Computed values

Task: estimate the r2SCAN meta-GGA result for a Zn atom (bonded to 4 O; 3.04 Å from the defect) at an O vacancy (charge +2; the missing O was bonded to 1 Ga and 2 Zn; nearest metals Ga at 2.0 Å, Ga at 3.0 Å, Zn at 3.0 Å, Zn at 3.0 Å and Ga at 3.1 Å) in amorphous InGaZnO$_{4}$ generated with a cooling rate of 270 K/ps (remark: not checked against measurements; a learned potential made the glass; includes a lasting rearrangement of the glass; without the cell's charged background, about 0.2 eV higher per unit of positive charge; with the core hole its sign may differ).
Answer: initial-state ΔBE(Zn 1s) vs. the Zn mean in the defect-free film 0.12 eV and initial-state contribution to the Zn 1s binding energy shift, referenced to the same atom with no defect present 0.32 eV